Relaxed structures from a DFT study of GaSb (F-43m); under a constant hydrostatic pressure of 8 GPa, in tension along [111]

They can include metastable forms, forms that only their symmetry keeps from distorting, and reference structures, such as a clean host or a free molecule. Many lattices were held, and may come from another functional.

The crystal (GaSb), relaxed in r2SCAN with its tensile strain held at 1% and its other strains free, under a hydrostatic pressure of 8 GPa:
{"group": "R3m", "cell": {"a": 4.165, "c": 10.33}, "sites": [["Ga", "3a", 0, 0, 0.9993], ["Sb", "3a", 0, 0, 0.7507]]}

The crystal (GaSb), relaxed in r2SCAN with its tensile strain held at 2.5% and its other strains free, under a hydrostatic pressure of 8 GPa:
{"group": "R3m", "cell": {"a": 4.148, "c": 10.483}, "sites": [["Ga", "3a", 0, 0, 0.9982], ["Sb", "3a", 0, 0, 0.7518]]}

The crystal (GaSb), relaxed in r2SCAN with its tensile strain held at 5% and its other strains free, under a hydrostatic pressure of 8 GPa:
{"group": "R3m", "cell": {"a": 4.125, "c": 10.739}, "sites": [["Ga", "3a", 0, 0, 0.9968], ["Sb", "3a", 0, 0, 0.7532]]}

The crystal (GaSb), relaxed in r2SCAN with its tensile strain held at 7.5% and its other strains free, under a hydrostatic pressure of 8 GPa:
{"group": "R3m", "cell": {"a": 4.104, "c": 10.994}, "sites": [["Ga", "3a", 0, 0, 0.0044], ["Sb", "3a", 0, 0, 0.2456]]}

The crystal (GaSb), relaxed in r2SCAN with its tensile strain held at 10% and its other strains free, under a hydrostatic pressure of 8 GPa:
{"group": "R3m", "cell": {"a": 4.086, "c": 11.25}, "sites": [["Ga", "3a", 0, 0, 0.0052], ["Sb", "3a", 0, 0, 0.2448]]}

The crystal (GaSb), relaxed in r2SCAN with its tensile strain held at 12.5% and its other strains free, under a hydrostatic pressure of 8 GPa:
{"group": "R3m", "cell": {"a": 4.067, "c": 11.506}, "sites": [["Ga", "3a", 0, 0, 0.994], ["Sb", "3a", 0, 0, 0.756]]}

The crystal (GaSb), relaxed in r2SCAN with its tensile strain held at 15% and its other strains free, under a hydrostatic pressure of 8 GPa:
{"group": "R3m", "cell": {"a": 4.05, "c": 11.762}, "sites": [["Ga", "3a", 0, 0, 0.0064], ["Sb", "3a", 0, 0, 0.2436]]}

The crystal (GaSb), relaxed in r2SCAN with its tensile strain held at 17.5% and its other strains free, under a hydrostatic pressure of 8 GPa:
{"group": "R3m", "cell": {"a": 4.03, "c": 12.017}, "sites": [["Ga", "3a", 0, 0, 0.0069], ["Sb", "3a", 0, 0, 0.2431]]}

The crystal (GaSb), relaxed in r2SCAN with its tensile strain held at 22.5% and its other strains free, under a hydrostatic pressure of 8 GPa:
{"group": "R3m", "cell": {"a": 3.965, "c": 12.529}, "sites": [["Ga", "3a", 0, 0, 0.0086], ["Sb", "3a", 0, 0, 0.2414]]}

The crystal (GaSb), relaxed in r2SCAN with its tensile strain held at 25% and its other strains free, under a hydrostatic pressure of 8 GPa:
{"group": "R3m", "cell": {"a": 3.913, "c": 12.784}, "sites": [["Ga", "3a", 0, 0, 0.9899], ["Sb", "3a", 0, 0, 0.7601]]}

The crystal (GaSb), relaxed in r2SCAN with its tensile strain held at 20% and its other strains free, under a hydrostatic pressure of 8 GPa:
{"group": "R3m", "cell": {"a": 3.996, "c": 12.273}, "sites": [["Ga", "3a", 0, 0, 0.0079], ["Sb", "3a", 0, 0, 0.2421]]}

The crystal (GaSb), relaxed in PBEsol with its tensile strain held at 1% and its other strains free, under a hydrostatic pressure of 8 GPa:
{"group": "R3m", "cell": {"a": 4.145, "c": 10.284}, "sites": [["Ga", "3a", 0, 0, 0.0008], ["Sb", "3a", 0, 0, 0.2492]]}

The crystal (GaSb), relaxed in PBEsol with its tensile strain held at 2.5% and its other strains free, under a hydrostatic pressure of 8 GPa:
{"group": "R3m", "cell": {"a": 4.129, "c": 10.437}, "sites": [["Ga", "3a", 0, 0, 0.9981], ["Sb", "3a", 0, 0, 0.7519]]}

The crystal (GaSb), relaxed in PBEsol with its tensile strain held at 5% and its other strains free, under a hydrostatic pressure of 8 GPa:
{"group": "R3m", "cell": {"a": 4.102, "c": 10.691}, "sites": [["Ga", "3a", 0, 0, 0.0035], ["Sb", "3a", 0, 0, 0.2465]]}

The crystal (GaSb), relaxed in PBEsol with its tensile strain held at 7.5% and its other strains free, under a hydrostatic pressure of 8 GPa:
{"group": "R3m", "cell": {"a": 4.078, "c": 10.946}, "sites": [["Ga", "3a", 0, 0, 0.9952], ["Sb", "3a", 0, 0, 0.7548]]}

The crystal (GaSb), relaxed in PBEsol with its tensile strain held at 10% and its other strains free, under a hydrostatic pressure of 8 GPa:
{"group": "R3m", "cell": {"a": 4.056, "c": 11.2}, "sites": [["Ga", "3a", 0, 0, 0.994], ["Sb", "3a", 0, 0, 0.756]]}

The crystal (GaSb), relaxed in PBEsol with its tensile strain held at 12.5% and its other strains free, under a hydrostatic pressure of 8 GPa:
{"group": "R3m", "cell": {"a": 4.032, "c": 11.455}, "sites": [["Ga", "3a", 0, 0, 0.993], ["Sb", "3a", 0, 0, 0.757]]}

The crystal (GaSb), relaxed in PBEsol with its tensile strain held at 15% and its other strains free, under a hydrostatic pressure of 8 GPa:
{"group": "R3m", "cell": {"a": 4.004, "c": 11.709}, "sites": [["Ga", "3a", 0, 0, 0.0081], ["Sb", "3a", 0, 0, 0.2419]]}

The crystal (GaSb), relaxed in PBEsol with its tensile strain held at 20% and its other strains free, under a hydrostatic pressure of 8 GPa:
{"group": "R3m", "cell": {"a": 3.894, "c": 12.219}, "sites": [["Ga", "3a", 0, 0, 0.9878], ["Sb", "3a", 0, 0, 0.7622]]}

The crystal (GaSb), relaxed in PBEsol with its tensile strain held at 18.75% and its other strains free, under a hydrostatic pressure of 8 GPa:
{"group": "R3m", "cell": {"a": 3.938, "c": 12.091}, "sites": [["Ga", "3a", 0, 0, 0.0106], ["Sb", "3a", 0, 0, 0.2394]]}

The crystal (GaSb), relaxed in PBEsol with its tensile strain held at 17.5% and its other strains free, under a hydrostatic pressure of 8 GPa:
{"group": "R3m", "cell": {"a": 3.964, "c": 11.964}, "sites": [["Ga", "3a", 0, 0, 0.9904], ["Sb", "3a", 0, 0, 0.7596]]}

The crystal (GaSb), relaxed in RPBE with its tensile strain held at 1% and its other strains free, under a hydrostatic pressure of 8 GPa:
{"group": "R3m", "cell": {"a": 4.228, "c": 10.488}, "sites": [["Ga", "3a", 0, 0, 0.9993], ["Sb", "3a", 0, 0, 0.7507]]}

The crystal (GaSb), relaxed in RPBE with its tensile strain held at 2.5% and its other strains free, under a hydrostatic pressure of 8 GPa:
{"group": "R3m", "cell": {"a": 4.212, "c": 10.644}, "sites": [["Ga", "3a", 0, 0, 0.0017], ["Sb", "3a", 0, 0, 0.2483]]}

The crystal (GaSb), relaxed in RPBE with its tensile strain held at 5% and its other strains free, under a hydrostatic pressure of 8 GPa:
{"group": "R3m", "cell": {"a": 4.187, "c": 10.903}, "sites": [["Ga", "3a", 0, 0, 0.0032], ["Sb", "3a", 0, 0, 0.2468]]}

The crystal (GaSb), relaxed in RPBE with its tensile strain held at 7.5% and its other strains free, under a hydrostatic pressure of 8 GPa:
{"group": "R3m", "cell": {"a": 4.166, "c": 11.163}, "sites": [["Ga", "3a", 0, 0, 0.9957], ["Sb", "3a", 0, 0, 0.7543]]}

The crystal (GaSb), relaxed in RPBE with its tensile strain held at 10% and its other strains free, under a hydrostatic pressure of 8 GPa:
{"group": "R3m", "cell": {"a": 4.144, "c": 11.422}, "sites": [["Ga", "3a", 0, 0, 0.9946], ["Sb", "3a", 0, 0, 0.7554]]}

The crystal (GaSb), relaxed in RPBE with its tensile strain held at 12.5% and its other strains free, under a hydrostatic pressure of 8 GPa:
{"group": "R3m", "cell": {"a": 4.123, "c": 11.682}, "sites": [["Ga", "3a", 0, 0, 0.0062], ["Sb", "3a", 0, 0, 0.2438]]}

The crystal (GaSb), relaxed in RPBE with its tensile strain held at 15% and its other strains free, under a hydrostatic pressure of 8 GPa:
{"group": "R3m", "cell": {"a": 4.104, "c": 11.942}, "sites": [["Ga", "3a", 0, 0, 0.9931], ["Sb", "3a", 0, 0, 0.7569]]}

The crystal (GaSb), relaxed in RPBE with its tensile strain held at 17.5% and its other strains free, under a hydrostatic pressure of 8 GPa:
{"group": "R3m", "cell": {"a": 4.076, "c": 12.201}, "sites": [["Ga", "3a", 0, 0, 0.9922], ["Sb", "3a", 0, 0, 0.7578]]}

The crystal (GaSb), relaxed in RPBE with its tensile strain held at 22.5% and its other strains free, under a hydrostatic pressure of 8 GPa:
{"group": "R3m", "cell": {"a": 3.988, "c": 12.72}, "sites": [["Ga", "3a", 0, 0, 0.9896], ["Sb", "3a", 0, 0, 0.7604]]}

The crystal (GaSb), relaxed in RPBE with its tensile strain held at 20% and its other strains free, under a hydrostatic pressure of 8 GPa:
{"group": "R3m", "cell": {"a": 4.036, "c": 12.461}, "sites": [["Ga", "3a", 0, 0, 0.009], ["Sb", "3a", 0, 0, 0.241]]}
